Computed values

Q: What does r²SCAN give for the (100) surface of MgSnP in P4/nmm (17.5 Å film)?
A: The work function is 3.90 eV.

Task: estimate the PET-MAD-S 1.6 (machine-learned potential) result for neutral Al(La) (7-fold site) in La2AlSi in Pmc21, no. 26 (32-atom supercell, elemental reference states).
Answer: formation energy E_f 1.90 eV

Task: estimate the r2SCAN+rVV10 result for a 2D sheet of MgGeF4 in P1, no. 1 (2 monolayers).
Answer: ionization energy 7.01 eV

Task: estimate the PET-OMat-S (machine-learned potential) result for SrAg2GaSi in I4mm, no. 107.
Answer: volume per atom 21.5 Å³/atom

Q: What does LDA give for Zr4Co7Ge6 in Im-3m, no. 229?
A: The density of electronic states g(E) within roughly 0.4 eV on either side of the Fermi level is 0.572 states/eV per atom.

Q: What does MS-B86bl give for neutral v(Fe) in Fe12PtPd3 in Im-3m, no. 229 (32-atom supercell)?
A: The density of electronic states g(E) within roughly 0.4 eV on either side of the Fermi level is 0.872 states/eV per atom, the electron spin polarization in an energy window around EF is -64.28 %, the total spin magnetic moment of the cell is 68.12 Bohr magnetons and the largest atomic spin magnetic moment is 2.900 Bohr magnetons.

Task: estimate the PBEsol result for Pb(Cu) in K2CuNiF6 in I4/mmm, no. 139 (1 of 4 replaced) (remark: doubtful).
Answer: lattice constant a 5.808 Å, lattice parameter c 8.135 Å, average bond length at the dopant site (6 nearest neighbors) 2.320 Å and ΔV_atom/V_atom 7.780 %

Task: estimate the r²SCAN result for Zn(Au) in V2MoAu in P4/mmm, no. 123 (1 of 8 replaced).
Answer: energy of substitution -0.01 eV